First-principles data

Task: estimate the DFT (PBEsol) result for C40 vanadium disilicide (space group #180).
Answer: enthalpy of formation -0.59 eV atom⁻¹
Experiment gives VSi2 (P6222) a formation enthalpy of -125.6 kJ/mol (hexagonal).

Q: What does LAK give for AuAlTe2 (space group #164)?
A: The enthalpy of formation is -0.03 eV atom⁻¹.